{"formula": "slab model of the orthorhombic Pca21 ZrO2 (011) surface (free-standing, 4 cation layers)", "case": "polar c axis, 1×2 supercell, 1 O²⁻ added to the positive surface and as many removed from the negative surface per 76 Å² cell, surfaces labeled by the as-cut polarization", "xc": "r²SCAN on r²SCAN+rVV10 geometries", "remark": "not checked against measurements", "energy of the crystal that it was cut from relative to the bulk monoclinic (P21/c) phase [meV per cation]": 50.0}
{"formula": "free pair of neutral beryllium and zinc atoms", "case": "lowest state found, E(AB) − E(A) − E(B)", "xc": "scalar-relativistic Hartree-Fock", "remark": "not checked against measurements", "interaction energy (1.4 Å apart) [eV]": 7.023, "interaction energy (1.5 Å apart) [eV]": 5.173, "interaction energy (1.6 Å apart) [eV]": 3.833, "interaction energy (1.8 Å apart) [eV]": 2.207, "interaction energy (2 Å apart) [eV]": 1.103, "interaction energy (2.2 Å apart) [eV]": 0.558}
{"formula": "LaNiO3(001)/wz-AlN(0001)/LaNiO3(001) heterostructure in short circuit with NiO2 electrode termination at both interfaces", "case": "8 cation planes thick, cubic perovskite LaNiO3 strained to fit the film, single domain, at the interface that the polarization points away from", "xc": "r²SCAN+rVV10", "remark": "not checked against measurements; an electrode reconstructed; an interface reacted", "areal density of contacts from the film's N to the electrode's La [per nm²]": 7.2, "shortest length of contacts from the film's N to the electrode's La [Å]": 2.63, "mean length of contacts from the film's N to the electrode's La [Å]": 2.90, "areal density of contacts from the film's Al to the electrode's Ni [per nm²]": 4.8, "shortest length of contacts from the film's Al to the electrode's Ni [Å]": 2.78, "mean length of contacts from the film's Al to the electrode's Ni [Å]": 2.83}
{"formula": "gas-phase ion-pair formation e⁻ + SiH3(OSiMe3) → SiH2(OSiMe3)⁺ + H⁻ + e⁻", "xc": "ωB97M-V//ωB97X-D3(BJ)", "remark": "not checked against measurements", "thermochemical threshold energy at 0 K [eV]": 9.75}
{"formula": "amorphous InGaZnO4 surface with an OH density of 6.9 nm⁻²", "case": "etch step HBr(g) → Br (held as an anion, near the surface but with no covalent bond to it) + H (on 1 O) (HBr splitting its H-Br bond, starting over Ga and O), 1.16 nm^2 surface supercell", "xc": "r²SCAN+rVV10", "remark": "not checked against measurements; one patch of a glass that a learned potential made; other bonds change too; the surface is metastable, as it has a lower form", "energy of the same dissociation (from the separated reactants to its lowest product found, which may be bonded otherwise than in the equation) [eV]": -2.05}
{"formula": "a-Si3N4 slab terminated by NH2 (4.3 nm⁻²) and NH (4.3 nm⁻²)", "case": "reaction [C4H7O2]* + Ru(tmm)(CO)3 → [C4H7O2]Ru(tmm)(CO)2* + CO (Ru(tmm)(CO)3 = tricarbonyl(trimethylenemethane)ruthenium) at a full inhibitor layer of butanoic acid (bound by nPrCOOH + NH2* → C4H7O2* + NH3; 4.3 per nm²), less one molecule per cell,, 1.16 nm² supercell, gas pressure 10 Pa", "xc": "transition-state theory on HSE06-D3(BJ)//r²SCAN+rVV10", "remark": "not checked against measurements; an unconfirmed saddle; its edge-sharing tetrahedra may be unusually reactive; one patch of a glass that a learned potential made; the slab has a lower form; with estimated vibrations", "log10 of the net rate per site in s⁻¹, ignoring competing reactions (150 °C)": -20.4, "log10 of the net rate per site in s⁻¹, ignoring competing reactions (250 °C)": -16.5, "log10 of the net rate per site in s⁻¹, ignoring competing reactions (350 °C)": -13.9}
{"formula": "otherwise H-passivated Si(001)-2×1 surface", "case": "reaction Si3H8(g) → SiH(SiH3)2* + H* (dissociative adsorption) at the two atoms of one dimer (bare Si and bare Si), periodic surface cell, 2.36 nm²", "xc": "transition-state theory on HSE06-D3(BJ)//r²SCAN+rVV10 with a CCSD(T) cluster correction", "remark": "r2SCAN+rVV10 missed its lab check on barriers", "log10 of the rate of crossing the barrier in s⁻¹ (from the gas at 1 Torr, per free site, 400 °C)": 2.3, "log10 of the rate of crossing the barrier in s⁻¹ (from the gas at 1 Torr, per free site, 600 °C)": 2.0, "log10 of the rate of crossing the barrier in s⁻¹ (from the gas at 1 Torr, per free site, 800 °C)": 1.9, "log10 of the rate of crossing the barrier in s⁻¹ (from the gas at 1 Torr, per free site, 1000 °C)": 1.8, "log10 of the rate constant of crossing the barrier in s⁻¹ (from the adsorbed state, 400 °C)": 10.5, "log10 of the rate constant of crossing the barrier in s⁻¹ (from the adsorbed state, 600 °C)": 11.1}
{"formula": "Ga in place of one Si atom in the top plane of the Ru/Si-terminated CsCl-type RuSi(110) surface", "xc": "BEEF-vdW on rescaled rev-vdW-DF2 geometries", "remark": "the same calculation in rev-vdW-DF2 missed its lab check on pure metals", "substitution energy (Ga taken from gaseous GaH3 minus 3/2 H2, Si returned to solid Si) [eV]": -1.48, "segregation energy (from the like site 4.2 Å deep, negative if this site is favored) [eV]": -0.62}
{"formula": "one Ru adatom on Ru(0001) with substitutional Co at x = 0.25 in the first atomic layer", "xc": "PBEsol", "remark": "the added element's arrangement is assumed", "distance to the nearest Ru atom (at its lowest site) [Å]": 2.35, "height above the clean surface's outermost atom (at its lowest site) [Å]": 1.67, "Bader charge (at its lowest site) [e]": -0.05, "magnitude of its Hirshfeld spin moment (at its lowest site) [μB]": 0.02}
{"formula": "a single Si adatom on Mo(110)", "xc": "r²SCAN+rVV10", "distance to the nearest Mo atom (at its lowest site) [Å]": 2.42, "height above the clean surface's outermost atom (at its lowest site) [Å]": 1.77, "Bader charge (at its lowest site) [e]": -0.37, "magnitude of its Hirshfeld spin moment (at its lowest site) [μB]": 0.00}
{"formula": "amorphous Ga-Zn-O with Ga:Zn = 1:2", "case": "Zn atom (neighbours O at 1.92, 1.93, 1.94 and 2.28 Å; nearest metal Ga at 2.72 Å; 2.33 Å from the defect) at an O vacancy (charge +1; the missing O was bonded to 1 Ga and 2 Zn; nearest metals Ga at 1.7 Å, Zn at 2.0 Å, Zn at 2.3 Å, Ga at 3.2 Å and Ga at 3.5 Å)", "xc": "LAK on r²SCAN geometries", "remark": "a learned potential made the glass; this form is never the stable one in HSE06", "net s spin on the atom (in its PAW sphere) [electrons]": -0.002, "net p spin on the atom (in its PAW sphere) [electrons]": 0.000, "net d spin on the atom (in its PAW sphere) [electrons]": 0.008}
{"formula": "reaction Cr(OH)2⁺(g) → Cr(OH)⁺(g) + OH(g)", "xc": "ωB97M-V//ωB97X-D3(BJ)", "remark": "not checked against measurements", "dissociation energy at 0 K [eV]": 3.49}